First-principles data

Ni5GeAs2 (Immm, No. 71) was studied in DFT (r2SCAN), where its absorption of a small sphere in water (400 to 700 nm) equals 20 μm²/μm³ and its absorption of a small sphere in water (700 to 1350 nm) equals 4.8 μm²/μm³.
intermetallic Pr3Tl (Pm-3m, No. 221) was studied in DFT (r2SCAN), where its absorption of a small sphere in water (400 to 700 nm) equals 19 μm²/μm³ and its absorption of a small sphere in water (700 to 1350 nm) equals 4.0 μm²/μm³.
intermetallic Mg5In2Sn (I4/mmm, No. 139) was studied in DFT (r2SCAN), where its absorption of a small sphere in water (400 to 700 nm) equals 7.2 μm²/μm³ and its absorption of a small sphere in water (700 to 1350 nm) equals 2.4 μm²/μm³.
Within DFT (r2SCAN), Hf2Si (hafnium silicide) (Pnma, No. 62) is found to have an absorption of a small sphere in water (400 to 700 nm) of 13 μm²/μm³ and an absorption of a small sphere in water (700 to 1350 nm) of 4.6 μm²/μm³.
Y3Pt4Si4 (yttrium platinum silicide) (Immm, No. 71) was studied in DFT (r2SCAN), where its absorption of a small sphere in water (400 to 700 nm) equals 12 μm²/μm³ and its absorption of a small sphere in water (700 to 1350 nm) equals 4.4 μm²/μm³.
Within DFT (r2SCAN), Ti3CN2 (Immm) is found to have an absorption of a small sphere in water (400 to 700 nm) of 21 μm²/μm³ and an absorption of a small sphere in water (700 to 1350 nm) of 11 μm²/μm³.
Within DFT (r2SCAN), Ba8AgAu2N (barium silver gold nitride) (Cmmm, No. 65) is found to have an absorption of a small sphere in water (400 to 700 nm) of 47 μm²/μm³ and an absorption of a small sphere in water (700 to 1350 nm) of 9.8 μm²/μm³.
Mg5PdAl (P4/mmm) was studied in DFT (r2SCAN), where its absorption of a small sphere in water (400 to 700 nm) equals 10 μm²/μm³ and its absorption of a small sphere in water (700 to 1350 nm) equals 3.5 μm²/μm³.
Within DFT (r2SCAN), TiPdGe (titanium palladium germanide) (P-62m, No. 189) is found to have an absorption of a small sphere in water (400 to 700 nm) of 14 μm²/μm³ and an absorption of a small sphere in water (700 to 1350 nm) of 4.2 μm²/μm³.
intermetallic CaScMg2Au4 (R-3m, No. 166) was studied in DFT (r2SCAN), where its absorption of a small sphere in water (400 to 700 nm) equals 33 μm²/μm³ and its absorption of a small sphere in water (700 to 1350 nm) equals 2.3 μm²/μm³.
intermetallic Ca4InGa2 (R-3m, No. 166) was studied in DFT (r2SCAN), where its absorption of a small sphere in water (400 to 700 nm) equals 26 μm²/μm³ and its absorption of a small sphere in water (700 to 1350 nm) equals 5.3 μm²/μm³.
Within DFT (r2SCAN), intermetallic YScCu2 (P4/mmm, No. 123) is found to have an absorption of a small sphere in water (400 to 700 nm) of 27 μm²/μm³ and an absorption of a small sphere in water (700 to 1350 nm) of 7.7 μm²/μm³.
Cu6Sn5 (C2/c) was studied in DFT (r2SCAN), where its absorption of a small sphere in water (400 to 700 nm) equals 12 μm²/μm³ and its absorption of a small sphere in water (700 to 1350 nm) equals 2.6 μm²/μm³.
Ba2AuZnN (barium gold zinc nitride) (P21/m, No. 11) was studied in r²SCAN+rVV10, where its absorption of a small sphere in water (400 to 700 nm) equals 18 μm²/μm³ and its absorption of a small sphere in water (700 to 1350 nm) equals 14 μm²/μm³.
Within DFT (r2SCAN), CuSnAs2 (copper tin arsenide) (Pmn21, No. 31) is found to have an absorption of a small sphere in water (400 to 700 nm) of 16 μm²/μm³ and an absorption of a small sphere in water (700 to 1350 nm) of 9.4 μm²/μm³.
Within DFT (r2SCAN), Pd8Ga2Te (palladium gallium telluride) (Immm, No. 71) is found to have an absorption of a small sphere in water (400 to 700 nm) of 20 μm²/μm³ and an absorption of a small sphere in water (700 to 1350 nm) of 4.9 μm²/μm³.
Within DFT (r2SCAN), intermetallic Mg8Ir2Pt (Immm, No. 71) is found to have an absorption of a small sphere in water (400 to 700 nm) of 21 μm²/μm³ and an absorption of a small sphere in water (700 to 1350 nm) of 4.3 μm²/μm³.
Within DFT (r2SCAN), Y4In2CN (P-3m1, No. 164) is found to have an absorption of a small sphere in water (400 to 700 nm) of 26 μm²/μm³ and an absorption of a small sphere in water (700 to 1350 nm) of 6.9 μm²/μm³.
Within DFT (r2SCAN), Mg2Pd8Sb (Immm) is found to have an absorption of a small sphere in water (400 to 700 nm) of 21 μm²/μm³ and an absorption of a small sphere in water (700 to 1350 nm) of 4.8 μm²/μm³.
Within DFT (r2SCAN), Pd7AgGe2 (palladium silver germanide) (I4/mmm, No. 139) is found to have an absorption of a small sphere in water (400 to 700 nm) of 20 μm²/μm³ and an absorption of a small sphere in water (700 to 1350 nm) of 4.7 μm²/μm³.
Within DFT (r2SCAN), intermetallic Nb3In (Pm-3n, No. 223) is found to have an absorption of a small sphere in water (400 to 700 nm) of 12 μm²/μm³ and an absorption of a small sphere in water (700 to 1350 nm) of 4.5 μm²/μm³.
Hf (P6/mmm, No. 191) was studied in DFT (r2SCAN), where its absorption of a small sphere in water (400 to 700 nm) equals 12 μm²/μm³ and its absorption of a small sphere in water (700 to 1350 nm) equals 5.1 μm²/μm³.
Within DFT (r2SCAN), Ag5Pb2O6 (silver lead oxide) (P-31m, No. 162) is found to have an absorption of a small sphere in water (400 to 700 nm) of 9.7 μm²/μm³ and an absorption of a small sphere in water (700 to 1350 nm) of 2.6 μm²/μm³.
AuSnS2 (gold tin sulfide) (R-3m, No. 166) was studied in r²SCAN+rVV10, where its absorption of a small sphere in water (400 to 700 nm) equals 8.4 μm²/μm³ and its absorption of a small sphere in water (700 to 1350 nm) equals 6.6 μm²/μm³.